Computed values

According to r²SCAN, CuBe in Pm3̄m (stretched along [111], otherwise unconstrained) (remark: past the first instability in r2SCAN) has an interatomic distance of the most elongated Cu-Be neighbor pair at 12.5% strain in tension of 2.603 angstrom, an interatomic distance of the most elongated Cu-Be neighbor pair at 15% strain in tension of 2.661 angstrom, an interatomic distance of the most elongated Cu-Be neighbor pair at 17.5% strain in tension of 2.719 angstrom, an interatomic distance of the most elongated Cu-Be neighbor pair at 20% strain in tension of 2.777 angstrom, an interatomic distance of the most elongated Cu-Be neighbor pair at 22.5% strain in tension of 2.834 angstrom and an interatomic distance of the most elongated Cu-Be neighbor pair at 25% strain in tension of 2.892 angstrom.